{"formula": "gas-phase ion-pair formation e⁻ + FeCpMe(CO) → FeMe(CO)⁺ + Cp⁻ + e⁻", "xc": "ωB97M-V//ωB97X-D3(BJ)", "remark": "not checked against measurements", "thermochemical threshold Eth(0 K) [eV]": 8.45}
{"formula": "dissociative electron attachment to gas-phase Os(OH)2 forming OH⁻ and Os(OH)", "xc": "B2GP-PLYP-D3(BJ)//ωB97X-D3(BJ)", "remark": "not checked against measurements; a ground state's spin is unsure", "thermochemical threshold Eth(0 K) [eV]": 2.57}
{"formula": "electron-impact ion-pair formation from gas-phase C2F3Cl yielding CFCl⁺ and CF2⁻", "case": "parent molecule: chlorotrifluoroethylene", "xc": "CCSD(T)//ωB97X-D3(BJ)", "remark": "not checked against measurements", "thermochemical threshold Eth(0 K) [eV]": 13.47}
{"formula": "the gas-phase dissociative electron attachment e⁻ + IrHF3 → IrF3 + H⁻", "xc": "PBE0-D3(BJ)//ωB97X-D3(BJ)", "remark": "not checked against measurements", "thermochemical threshold Eth(0 K) [eV]": 1.86}
{"formula": "electron-induced loss of a singly charged fluorine cation from gas-phase InHF leaving neutral InH and 2 free electrons", "xc": "B2GP-PLYP-D3(BJ)//ωB97X-D3(BJ)", "remark": "not checked against measurements", "thermochemical threshold Eth(0 K) [eV]": 20.92}
{"formula": "gas-phase dissociative ionization e⁻ + Si(NMe2)3(NEtMe) → Si(NMe2)3 + NEtMe⁺ (rearranged) + 2 e⁻", "xc": "B2GP-PLYP-D3(BJ)//ωB97X-D3(BJ)", "remark": "not checked against measurements", "thermochemical threshold Eth(0 K) [eV]": 9.37}
{"formula": "polar dissociation of an isolated MoO2I molecule to MoO2⁺ and I⁻ by electron impact", "xc": "B2GP-PLYP-D3(BJ)//ωB97X-D3(BJ)", "remark": "not checked against measurements; spin-contaminated", "thermochemical threshold Eth(0 K) [eV]": 9.08}
{"formula": "the gas-phase dissociative ionization e⁻ + RuOBr → RuBr⁺ + O + 2 e⁻", "xc": "r²SCAN-D4//ωB97X-D3(BJ)", "remark": "not checked against measurements; a ground state's spin is unsure", "thermochemical threshold Eth(0 K) [eV]": 13.10}
{"formula": "gas-phase dissociative electron attachment e⁻ + HfCp(OH)2 → HfCp(OH) + OH⁻", "xc": "r²SCAN-D4//ωB97X-D3(BJ)", "remark": "not checked against measurements", "thermochemical threshold Eth(0 K) [eV]": 3.98}
{"formula": "reaction InH3(PH3)(g) + e⁻ → InH2(PH3)⁻(g) + H(g)", "xc": "CCSD(T)//ωB97X-D3(BJ)", "remark": "not checked against measurements", "thermochemical threshold Eth(0 K) [eV]": 1.86}
{"formula": "electron-induced loss of a singly charged oxygen cation from gas-phase CO2 leaving neutral CO and 2 free electrons", "xc": "B2GP-PLYP-D3(BJ)//ωB97X-D3(BJ)", "remark": "not checked against measurements", "thermochemical threshold Eth(0 K) [eV]": 19.13}
{"formula": "gas-phase ion-pair formation e⁻ + RuEt(CO) → Ru(CO)⁻ + C2H5⁺ + e⁻", "xc": "PBE0-D3(BJ)//ωB97X-D3(BJ)", "remark": "not checked against measurements", "thermochemical threshold Eth(0 K) [eV]": 9.52}